Calculated properties

According to PW91, a substitutional P impurity at the Si site (site 1 of 3) in moissanite-6H (SiC) (1 in every 24 substituted) has a computed largest energy gap near the Fermi level of 1.645 eV and a computed energy gap between occupied and unoccupied states of 0.000 eV. When undoped SiC (6H, P63mc) is measured, the band gap is 3.03 eV (300 K).

According to PBE, the (100) surface of LiGaSSe [Pmn21] (3.9 Å film) has an ionization energy of 5.83 eV.

According to r2SCAN, a substitutional Cd impurity at the In site (site 2 of 2) in GaIn₂Sb₃ [P3m1] (1 in every 8 substituted) has a density of electronic states g(E) within roughly 0.4 eV on either side of the Fermi level of 0.183 states/eV per atom.

According to rVV10, a substitutional Cl impurity at the O site in montroydite (HgO) [Pnma] (1 in every 16 substituted) (remark: doubtful: it includes the strain energy of another functional's geometry) has a substitution energy E_sub of 0.74 eV.

At the PBE level, an ε-Bi₂O₃(001) slab [Pccn] (thickness t = 11.2 Å) (remark: doubtful: it includes the strain energy of another functional's geometry) shows a surface energy per unit area of 0.82 J m-2.

At the PBE level, a substitutional As impurity at the Se site in a sheet of FeSe (12.5% As doping) (remark: doubtful) shows a thickness d from the bottommost to the topmost atom of 2.834 Å, an average distance from the impurity site to the 4 nearest atoms of 2.324 Å and a per-atom area change ΔA/A0 of -0.791 %.

At the LDA level, a zinc blende AlAs(110) slab (thickness t = 12.2 Å) shows a computed lowest direct bandgap of 1.490 eV. In experiments on bulk AlAs (F-43m), the smallest direct gap is 3.13 eV.

At the MACE-MPA-0 (machine-learned potential) level, MgCdZn2S4 [R3m] shows an elastic constant C44 of 18.63 GPa.

According to PET-OMat-S (machine-learned potential), rock-salt NbC [Fm-3m] has a formation energy of -0.52 eV atom⁻¹. Measurements on it find a formation enthalpy of -138.9 kJ/mol (298 K).

According to GFN1-xTB (tight binding), ordered Sn₀.₅Ge₀.₅ [I4̄m2] has a mixing enthalpy (reference states: Sn and Ge, both in space group I41/amd) of -230.9 meV/atom.

At the PET-OMat-S (machine-learned potential) level, a substitutional Se impurity at the As site (next to 2 Ga and 2 In) in In₃GaAs₃Bi [Amm2] (1 in every 12 substituted) shows a substitution energy E_sub of -0.42 eV.

According to PBEsol, FeMnNaAs₂ [Cmme] has a mass per unit volume of 5.505 g/cc, an average nearest-neighbour interatomic distance of 2.501 Å, an a-axis lattice constant of 5.204 Å, a length of lattice vector b of 12.63 Å, a c-axis lattice parameter of 5.205 Å and a mean bond length at the Na site for 20-fold coordination of 3.438 Å.